crystal, symmetry, system, method, remark, conduction-band effective mass [m0]
ordered GaP0.25As0.5Sb0.25, P-4m2, -, GGA-PBEsol, -, 0.03
ordered AlP0.2Sb0.8, R3m, -, r²SCAN, -, 0.18
TlAuI6, C2/m, -, vdW-DF2, -, 0.30
K4ICl3, Pm-3m, -, AM05, -, 0.43
Bi4Se3SCl4, Pm, -, r2SCAN+D4, -, 0.39
InAl4N2P3, R3m, -, HSE06, -, 0.17
K2HSBr, P21/m, -, r²SCAN, -, 0.41
beryllium mercury sulfide BeHgS2, Pmn21, -, v2-sregTM, -, 0.24
rubidium potassium niobium oxide RbK2NbO4, I-42m, -, mBEEF, -, 0.63
hafnium titanium tin sulfide Hf2TiSnS8, C2/m, "2D sheet, 2 layers", optB88-vdW, -, 0.37
ordered Na0.5Li0.5N3, P2/m, -, r²SCAN, -, 1.21
KSrRhH6, F-43m, -, HSE06, -, 0.59
calcium aluminum oxide Ca3Al2O6, I4/mmm, -, GGA-PBEsol, -, 0.56
GeI2, P63mc, "2D sheet, 1 layer", rVV10, -, 0.23
ordered Ga0.4Al0.6P0.2Sb0.6As0.2, C2, -, r²SCAN, doubtful, 0.19
SrCa7N4H4, R3m, -, r²SCAN, -, 2.01
ordered Tl2CSe0.5S2.5, C2, -, mBEEF, doubtful, 2.26
indium gallium sulfide InGaS3, Cmc21, -, PBEsol+D3(BJ), -, 0.20
Bi2Se2Te, R3m, "2D sheet, 1 layer", rVV10, -, 0.10
CdSiAsP, I212121, -, vdW-DF-cx, -, 0.17
SrIn2N2, P63/mmc, -, r2SCAN+D3(BJ)+SOC, -, 0.11
Mg2CdZnTe4, R3m, -, mBEEF, -, 0.17
ordered Cs0.5K0.5ZnAs, P-3m1, -, TASK, -, 0.11
Mg2HfGeO6, R3, -, TM, doubtful: the cell isn't fully relaxed, 0.45